Simulation summary

[DFT-HSE06] TaRu5 (C2/c), neutral Ru-on-Ta antisite, 36-atom cell, Ru-rich (remark: doubtful: it includes the strain energy of another functional's geometry): ΔE_f = 0.51 eV
[MACE-MPA-0 (machine-learned potential)] RhPt2Cu5 (I4/mmm), neutral Rh-on-Cu antisite (next to 6 Cu, 4 Pt and 2 Rh), 32-atom cell, from the pure elements: ΔE_f = 0.20 eV